First-principles data

Calculations on NbPd6Zn(112) [P4/mmm, No. 123] with the study of a molecule's splitting in DFT (r2SCAN, on a path from the gas that only a learned potential relaxed) (remark: on (112)) yield a barrier to splitting gaseous H2S in r2SCAN of 0.00 eV.
With r²SCAN, we obtain for YPd8(301) [I4/mmm, No. 139] (remark: on (301), with the saddle 0.70 eV below the gas) a barrier to splitting gaseous H2S in r2SCAN of 0.00 eV.
With r²SCAN, we obtain for Zr10Ir3Pt3(0001) [P-62m, No. 189] (remark: on the ZrPt side of (0001), with the saddle 0.73 eV below the gas) a barrier to splitting gaseous H2S in r2SCAN of 0.00 eV.
With r²SCAN, we obtain for Pd3Sb(100) [Pmma, No. 51] (remark: on the second side of (100), with the saddle 0.39 eV below the gas) a barrier to splitting gaseous H2S in r2SCAN of 0.00 eV.
Calculations on L12 YPd3(111) with the study of a molecule's splitting in DFT (r2SCAN, on a path from the gas that only a learned potential relaxed) (remark: on (111)) yield a barrier to splitting gaseous H2S in r2SCAN of 0.00 eV.
Calculations on W2NiB2(112) [Immm, No. 71] with the study of a molecule's splitting in DFT (r2SCAN, on a path from the gas that only a learned potential relaxed) (remark: on (112)) yield a barrier to splitting gaseous H2S in r2SCAN of 0.00 eV.
Calculations on Mn3Pd7(510) [C2/m, No. 12] with r²SCAN (remark: on (510)) yield a barrier to splitting gaseous H2S in r2SCAN of 0.00 eV.
With the study of a molecule's splitting in DFT (r2SCAN, on a path from the gas that only a learned potential relaxed), we obtain for UNiZn(11-21) [P-62m, No. 189] (remark: on the NiZn side of (11−21)) a barrier to splitting gaseous H2S in r2SCAN of 0.00 eV.